{"compound": "aluminium nitride (AlN)", "system": "B–vacancy defect pair (BAl–VAl), q = -2, point group C1", "method": "r2SCAN", "bond length B-N (the shortest at the defect) [Å]": 1.585, "net spin moment [μB]": 1}